First-principles data

[HSE06+D3(BJ)] Hf1 S3 Te1 Zr1 (Cm, #8), biaxially strained by +1.5% in the (100) plane: calculated electronic band gap = 0.54 eV